Within PBEsol, the (110) surface of Heusler ZrNi2In in Fm-3m (8.8 Å film) is found to have an E_surf of 1.7 J/m^2.
Within HISS, LaPtGa3(100) surface in I4mm, #107 (4.3 Å film) (remark: doubtful: it includes the strain energy of another functional's geometry) is found to have an E_surf of 1.3 J/m^2.
Sc2InSe(11-20) surface in R-3m, #166 (7.3 Å film) was studied in mBEEF (remark: doubtful: it includes the strain energy of another functional's geometry), where its E_surf equals 1.0 J/m^2.
Within r2SCAN, ScWN3(010) surface in P21/m, #11 (3.5 Å film) is found to have an E_surf of 1.3 J/m^2.
Within PET-OMat-S (machine-learned potential), Sr2Cu6As5(101) surface in I4/mmm, #139 (12.4 Å film) (remark: doubtful: the cells may differ in a second way, such as a distortion that only some of them made, so their differences needn't come from the stated change) is found to have an E_surf of 0.6 J/m^2.
RuRh(0001) surface in P-3m1, #164 (17.1 Å film) was studied in PBEsol, where its E_surf equals 2.2 J/m^2.
Rb2PdH4(100) surface in I4/mmm, #139 (6.0 Å film) was studied in PET-OMAD-S (machine-learned potential), where its E_surf equals 0.2 J/m^2.
HgZnSe2(010) surface in Cm, #8 (10.3 Å film) was studied in r2SCAN+rVV10 (remark: doubtful: it includes the strain energy of another functional's geometry), where its E_surf equals 0.4 J/m^2.